Formula, Symmetry, Case, Functional, Remark, Result
wurtzite AlN, P63mc, "vacancy of Al, in its lowest form at each charge", HSE06 hybrid DFT, not checked against measurements, "shift of the defect formation energy on -1.5% hydrostatic volume change, q = -2, Fermi level pinned at the valence band maximum 104 meV; shift of the defect formation energy on +1.5% hydrostatic volume change, q = -2, Fermi level pinned at the valence band maximum -119 meV; formation energy at -2% (001) biaxial strain relative to the unstrained crystal, charge state -2, Fermi level at the valence band maximum 551 meV; formation energy at +2% (001) biaxial strain relative to the unstrained crystal, charge state -2, Fermi level at the valence band maximum -732 meV; formation energy at -1% strain under [100] uniaxial stress relative to the unstrained crystal, charge state -2, energetically most favourable orientation, Fermi level at the valence band maximum 105 meV; formation energy at +1% strain under [100] uniaxial stress relative to the unstrained crystal, charge state -2, energetically most favourable orientation, Fermi level at the valence band maximum -146 meV"
alpha-quartz SiO2, P3221, "Re on Si's site, in its lowest form at each charge", HSE06 hybrid DFT, the supercell may bias an open shell's anisotropy; not checked against measurements, "shift of the defect formation energy on -1.5% hydrostatic volume change, q = +2, Fermi level pinned at the valence band maximum 4 meV; shift of the defect formation energy on +1.5% hydrostatic volume change, q = +2, Fermi level pinned at the valence band maximum 4 meV; formation energy at -2% (001) biaxial strain relative to the unstrained crystal, charge state +2, Fermi level at the valence band maximum -59 meV; formation energy at +2% (001) biaxial strain relative to the unstrained crystal, charge state +2, Fermi level at the valence band maximum 97 meV; formation energy at -1% strain under [100] uniaxial stress relative to the unstrained crystal, charge state +2, energetically most favourable orientation, Fermi level at the valence band maximum -17 meV; formation energy at +1% strain under [100] uniaxial stress relative to the unstrained crystal, charge state +2, energetically most favourable orientation, Fermi level at the valence band maximum 39 meV"
4H-SiC, P63mc, "B on C's site next to N on C's site, in its lowest form at each charge", HSE06 hybrid DFT, not checked against measurements, "shift of the defect formation energy on -1.5% hydrostatic volume change, q = +1, Fermi level pinned at the valence band maximum 42 meV; shift of the defect formation energy on +1.5% hydrostatic volume change, q = +1, Fermi level pinned at the valence band maximum -42 meV; formation energy at -2% (001) biaxial strain relative to the unstrained crystal, charge state +1, Fermi level at the valence band maximum 94 meV; formation energy at +2% (001) biaxial strain relative to the unstrained crystal, charge state +1, Fermi level at the valence band maximum 40 meV; formation energy at -1% strain under [100] uniaxial stress relative to the unstrained crystal, charge state +1, energetically most favourable orientation, Fermi level at the valence band maximum 9 meV; formation energy at +1% strain under [100] uniaxial stress relative to the unstrained crystal, charge state +1, energetically most favourable orientation, Fermi level at the valence band maximum -16 meV"
wurtzite gallium nitride, -, "(As_N–B_Ga) defect complex, in its lowest form at each charge", HSE06 hybrid DFT, not checked against measurements, "shift of the defect formation energy on -1.5% hydrostatic volume change, q = +2, Fermi level pinned at the valence band maximum 147 meV; shift of the defect formation energy on +1.5% hydrostatic volume change, q = +2, Fermi level pinned at the valence band maximum -151 meV; formation energy at -2% (001) biaxial strain relative to the unstrained crystal, charge state +2, Fermi level at the valence band maximum 316 meV; formation energy at +2% (001) biaxial strain relative to the unstrained crystal, charge state +2, Fermi level at the valence band maximum -118 meV; formation energy at -1% strain under [100] uniaxial stress relative to the unstrained crystal, charge state +2, energetically most favourable orientation, Fermi level at the valence band maximum 57 meV; formation energy at +1% strain under [100] uniaxial stress relative to the unstrained crystal, charge state +2, energetically most favourable orientation, Fermi level at the valence band maximum -78 meV"